{"formula": "Cs3PaU2O9", "sg": "#164", "xc": "r²SCAN", "electron occupation of the 5p subshell per cesium atom": 5.9, "occupied Cs 5p band centre relative to the VBM [eV]": -7.49, "electron occupation of the 6d subshell per protactinium atom": 1.6, "occupied Pa 6d band centre relative to the VBM [eV]": -4.25, "electron occupation of the 5f subshell per protactinium atom": 1.5, "occupied Pa 5f band centre relative to the VBM [eV]": -2.97}
{"formula": "FeHP2O7 (iron(III) hydrogen pyrophosphate)", "sg": "#14", "xc": "r²SCAN+U", "electron occupation of the 3d subshell per iron atom": 5.6, "occupied Fe 3d band centre relative to the VBM [eV]": -5.64, "electron occupation of the 1s subshell per hydrogen atom": 0.3, "occupied H 1s band centre relative to the VBM [eV]": -7.33, "electron occupation of the 3p subshell per phosphorus atom": 1.1, "occupied P 3p band centre relative to the VBM [eV]": -5.43}
{"formula": "LaTiIr2Ga", "sg": "#119", "xc": "r²SCAN", "electron occupation of the 5d subshell per lanthanum atom": 2.1, "La 5d-band center vs. EF (occupied states) [eV]": -2.87, "electron occupation of the 4f subshell per lanthanum atom": 0.2, "La 4f-band center vs. EF (occupied states) [eV]": -2.28, "electron occupation of the 3d subshell per titanium atom": 2.8, "Ti 3d-band center vs. EF (occupied states) [eV]": -2.35}
{"formula": "LiBaErS3", "sg": "#63", "xc": "r²SCAN", "electron occupation of the 5p subshell per barium atom": 6.0, "occupied Ba 5p band centre relative to the VBM [eV]": -12.02, "electron occupation of the 5d subshell per erbium atom": 1.9, "electron occupation of the 3p subshell per sulfur atom": 5.1, "occupied S 3p band centre relative to the VBM [eV]": -1.57}
{"formula": "Sc2RhIr", "sg": "P4/mmm", "xc": "r²SCAN", "electron occupation of the 3d subshell per scandium atom": 1.8, "Sc 3d-band center vs. EF (occupied states) [eV]": -2.91, "electron occupation of the 4d subshell per rhodium atom": 8.4, "Rh 4d-band center vs. EF (occupied states) [eV]": -2.95, "electron occupation of the 5d subshell per iridium atom": 8.1, "Ir 5d-band center vs. EF (occupied states) [eV]": -3.16}
{"formula": "CaNi12", "sg": "#139", "xc": "r²SCAN", "electron occupation of the 3d subshell per nickel atom": 8.8, "Ni 3d-band center vs. EF (occupied states) [eV]": -2.29}
{"formula": "SrLaIn", "sg": "#62", "xc": "r²SCAN", "electron occupation of the 5d subshell per lanthanum atom": 2.4, "La 5d-band center vs. EF (occupied states) [eV]": -1.30, "electron occupation of the 4f subshell per lanthanum atom": 0.1, "La 4f-band center vs. EF (occupied states) [eV]": -0.78, "electron occupation of the 5s subshell per indium atom": 1.3, "In 5s-band center vs. EF (occupied states) [eV]": -5.14}
{"formula": "VW2Se4S2", "sg": "#156", "xc": "r²SCAN+rVV10", "electron occupation of the 3p subshell per sulfur atom": 4.5, "S 3p-band center vs. EF (occupied states) [eV]": -3.43}
{"formula": "Zr4Mn4Si7", "sg": "#139", "xc": "r²SCAN", "electron occupation of the 4d subshell per zirconium atom": 3.2, "Zr 4d-band center vs. EF (occupied states) [eV]": -2.47, "electron occupation of the 3d subshell per manganese atom": 6.0, "Mn 3d-band center vs. EF (occupied states) [eV]": -2.25, "electron occupation of the 3p subshell per silicon atom": 2.9, "Si 3p-band center vs. EF (occupied states) [eV]": -3.65}
{"formula": "Cu2Ge2As3P", "sg": "C2", "xc": "r²SCAN", "electron occupation of the 3d subshell per copper atom": 9.6, "Cu 3d-band center vs. EF (occupied states) [eV]": -3.08, "electron occupation of the 4s subshell per germanium atom": 1.4, "Ge 4s-band center vs. EF (occupied states) [eV]": -9.32, "electron occupation of the 4p subshell per germanium atom": 2.4, "electron occupation of the 4s subshell per arsenic atom": 1.7}
{"formula": "Sc2TaCo9", "sg": "#166", "xc": "r²SCAN", "electron occupation of the 3d subshell per scandium atom": 2.0, "Sc 3d-band center vs. EF (occupied states) [eV]": -2.35, "electron occupation of the 5d subshell per tantalum atom": 4.0, "Ta 5d-band center vs. EF (occupied states) [eV]": -2.70, "electron occupation of the 3d subshell per cobalt atom": 7.8, "Co 3d-band center vs. EF (occupied states) [eV]": -2.76}
{"formula": "Ag2CuInSe4", "sg": "#121", "xc": "r²SCAN", "electron occupation of the 5p subshell per indium atom": 1.6, "electron occupation of the 4p subshell per selenium atom": 4.6, "Se 4p-band center vs. EF (occupied states) [eV]": -2.98}
{"formula": "Rb3Sr2UO6", "sg": "#12", "xc": "r²SCAN+U", "electron occupation of the 2p subshell per oxygen atom": 5.1, "occupied O 2p band centre relative to the VBM [eV]": -2.50}
{"formula": "C28H28Cl2Sn2", "sg": "#2", "xc": "r²SCAN+rVV10", "electron occupation of the 3p subshell per chlorine atom": 5.5, "occupied Cl 3p band centre relative to the VBM [eV]": -1.92}
{"formula": "Y3Pt2Sn3", "sg": "#189", "xc": "r²SCAN", "electron occupation of the 5p subshell per tin atom": 2.8, "Sn 5p-band center vs. EF (occupied states) [eV]": -2.78}
{"formula": "Fe5Pt", "sg": "P4/mmm", "xc": "r²SCAN", "electron occupation of the 3d subshell per iron atom": 6.7, "Fe 3d-band center vs. EF (occupied states) [eV]": -2.77, "electron occupation of the 5d subshell per platinum atom": 9.0, "Pt 5d-band center vs. EF (occupied states) [eV]": -4.34}
{"formula": "wilhelmkleinite (ZnFe2(AsO4)2(OH)2)", "xc": "r²SCAN+U", "electron occupation of the 3d subshell per zinc atom": 9.9, "occupied Zn 3d band centre relative to the VBM [eV]": -3.90, "electron occupation of the 3d subshell per iron atom": 5.6, "occupied Fe 3d band centre relative to the VBM [eV]": -5.51, "electron occupation of the 1s subshell per hydrogen atom": 0.3, "occupied H 1s band centre relative to the VBM [eV]": -5.58}
{"formula": "TlMnF4·H2O", "sg": "#15", "xc": "r²SCAN+U", "electron occupation of the 6s subshell per thallium atom": 1.9, "occupied Tl 6s band centre relative to the VBM [eV]": -2.41, "electron occupation of the 6p subshell per thallium atom": 0.4, "occupied Tl 6p band centre relative to the VBM [eV]": -3.77, "electron occupation of the 3d subshell per manganese atom": 4.8, "occupied Mn 3d band centre relative to the VBM [eV]": -3.67}
{"formula": "K2PbNp3S8", "sg": "#160", "xc": "r²SCAN+rVV10", "electron occupation of the 3p subshell per potassium atom": 6.0, "occupied K 3p band centre relative to the VBM [eV]": -13.01, "electron occupation of the 6s subshell per lead atom": 1.9, "occupied Pb 6s band centre relative to the VBM [eV]": -7.11, "electron occupation of the 6p subshell per lead atom": 1.5, "electron occupation of the 6d subshell per neptunium atom": 2.3}
{"formula": "KH2PO4 (potassium dihydrogen phosphate)", "sg": "#14", "xc": "r²SCAN", "electron occupation of the 3p subshell per potassium atom": 6.0, "occupied K 3p band centre relative to the VBM [eV]": -10.71, "electron occupation of the 1s subshell per hydrogen atom": 0.4, "occupied H 1s band centre relative to the VBM [eV]": -7.33, "electron occupation of the 3p subshell per phosphorus atom": 1.1, "occupied P 3p band centre relative to the VBM [eV]": -4.85}
{"formula": "MgRuRh6", "sg": "#123", "xc": "r²SCAN", "electron occupation of the 4d subshell per ruthenium atom": 7.1, "Ru 4d-band center vs. EF (occupied states) [eV]": -3.18, "electron occupation of the 4d subshell per rhodium atom": 8.2, "Rh 4d-band center vs. EF (occupied states) [eV]": -2.84}
{"formula": "Ti2FeGa3", "sg": "#194", "xc": "r²SCAN", "electron occupation of the 4p subshell per gallium atom": 2.5, "Ga 4p-band center vs. EF (occupied states) [eV]": -3.90}
{"formula": "anglesite (lead sulfate)", "xc": "r²SCAN", "electron occupation of the 2p subshell per oxygen atom": 4.9, "occupied O 2p band centre relative to the VBM [eV]": -2.95}
{"formula": "CeY2I6", "sg": "#12", "xc": "r²SCAN+rVV10", "electron occupation of the 5d subshell per cerium atom": 2.2, "electron occupation of the 4f subshell per cerium atom": 1.3, "occupied Ce 4f band centre relative to the VBM [eV]": -0.09, "electron occupation of the 4d subshell per yttrium atom": 2.0, "electron occupation of the 5p subshell per iodine atom": 5.2, "occupied I 5p band centre relative to the VBM [eV]": -4.14}